Calculated properties

[GGA-PBEsol] Ta [Im-3m], Ga randomly substituted for Ta, 3.0 per 100 lattice sites: shortest distance from Ga to the nearest Ga = 2.94 Å, shortest distance from Ga to the nearest Ta = 2.81 Å, shortest distance from Ta to the nearest Ta = 2.78 Å